RPA@r2SCAN run on In2Ni2Sb (P-3m1, trigonal) finished: energy of formation = -0.13 eV per atom
rev-vdW-DF2 run on Mg3GeO (Imma, orthorhombic) (remark: doubtful: it includes the strain energy of another functional's geometry) finished: energy of formation = -1.19 eV per atom
HSE06 hybrid DFT run on ZnNiHf4 (Cmmm, orthorhombic) (remark: without LO-TO splitting) finished: top optical phonon = 183 cm⁻¹
SevenNet-0 (machine-learned potential) run on MoTiGe (Pmm2, orthorhombic) finished: energy of formation = -0.51 eV per atom
DFT (PBEsol) run on Al4Ir5Ge (P4/mmm, tetragonal), uniaxial strain ∥ [110]: +2%, transverse dimensions constant (remark: doubtful: the k-mesh, or the interpolation on it, may be too coarse; without LO-TO splitting) finished: top optical phonon = 421 cm⁻¹
DFT (PBEsol) run on RbKAuSb (P21/m) finished: elastic Debye temperature = 127.2 K
r2SCAN meta-GGA run on InAu2Sb (R-3m), +2.4% uniaxial strain along [1-100] finished: volume = 22.8 Å³ per atom
DFT (PBEsol) run on IrNiSn4 (P4/mmm), on the lattice of CoNiSn4 finished: density of states within about 0.2 eV of the Fermi level = 0.286 states/eV per atom, Drude plasma energy (mean over directions) = 5.162 eV, Drude plasma energy (in the basal plane) = 5.342 eV, Drude plasma energy (along c) = 4.781 eV, resistivity times mean free path, ρλ (mean over directions) = 16.43 10⁻¹⁶ Ω m², resistivity times mean free path, ρλ (in the basal plane) = 15.14 10⁻¹⁶ Ω m²
HSE06 hybrid DFT run on SnCd2GeP4 (I-4, tetragonal), +3.6% biaxial strain in (100), no Poisson relaxation finished: mean distance to the nearest neighbour = 2.475 Å, shortest distance from Sn to its first shell of neighbours = 2.565 Å, longest distance from Sn to its first shell of neighbours = 2.573 Å
DFT (PBEsol) run on ZnHg2PbS4 (I-42m, tetragonal), cell parameters taken from CdHg2ZnS4 (remark: without LO-TO splitting) finished: top optical phonon = 337 cm⁻¹
optB86b-vdW run on dicalcium stannide (Fm-3m, cubic), cell parameters taken from Ca2Ge (remark: without LO-TO splitting) finished: top optical phonon = 207 cm⁻¹
Stillinger-Weber (force field) run on Cd3Hg2Se5 (I-4m2), -1% uniaxial strain along [100] finished: lowest optical phonon at the zone centre (negative if imaginary) = 43.49 cm⁻¹